Task: estimate the ωB97X-D3(BJ) result for gaseous Mo(C6H6)(CO)⁻ (doublet, anion of: (benzene)(carbonyl)molybdenum).
Answer: shortest Mo-C distance (center to ligand) 1.965 Å, longest Mo-C distance (center to ligand) 2.260 Å and C-Mo-C6H6 angle 141 degrees

Q: What does ωB97X-D3(BJ) give for gaseous MoCpMe(CO) (name: carbonyl(cyclopentadienyl)(methyl)molybdenum) (remark: a ground state's spin is unsure)?
A: The shortest Mo-C distance (center to ligand) is 1.982 Å, the longest Mo-C distance (center to ligand) is 2.360 Å, the C-Mo-C angle is 105 degrees, the smallest C-Mo-Cp angle is 114 degrees and the largest C-Mo-Cp angle is 139 degrees.